| Compound | Space group | Method | Remark | Formation energy from the elements [eV/atom] | experiment |
|---|---|---|---|---|---|
| cubic intermetallic TaMnIrAl | F-43m, no. 216 | DFT (LDA) | - | -0.60 | - |
| trigonal Ge3Sn | P3m1, no. 156 | DFT-PBEsol | - | 0.06 | - |
| monoclinic In3GaScAlN6 | Cm, no. 8 | rSCAN | doubtful: it includes the strain energy of another functional's geometry | -0.68 | - |
| PdSi | Pmmn | PET-OMAD-S (machine-learned potential) | - | -0.58 | PdSi (Pnma): formation enthalpy = -57.7 kJ/mol (298 K) |
| hexagonal niobium molybdenum nitride (NbMoN2) | P-6m2, no. 187 | AM05 | doubtful: it includes the strain energy of another functional's geometry | -0.91 | - |
| rhombohedral cadmium indium gallium oxide (Cd2In3GaO8) | R-3m, no. 166 | DFT-PBE | - | -1.47 | - |
| PtNiGe2 | Pmc21 | PW91 | doubtful: it includes the strain energy of another functional's geometry | -0.31 | - |
| monoclinic SnPb5Ge6Si8 | Pm, no. 6 | DFT-PBEsol | doubtful: it includes the strain energy of another functional's geometry | 0.28 | - |
| AsSbSeTe2 | Imm2 | DFT-PBE | doubtful: it includes the strain energy of another functional's geometry | 0.08 | - |
| rock-salt LuBi | Fm-3m, no. 225 | revPBE+D3(BJ) | doubtful: it includes the strain energy of another functional's geometry | -0.78 | - |
| monoclinic Bi4AsTe3SeBr | Cm, no. 8 | PBE+D3 | doubtful: it includes the strain energy of another functional's geometry | -0.25 | - |
| Ga6AsP2Sb3 | P31m | DFT-r2SCAN | doubtful: it includes the strain energy of another functional's geometry | -0.28 | - |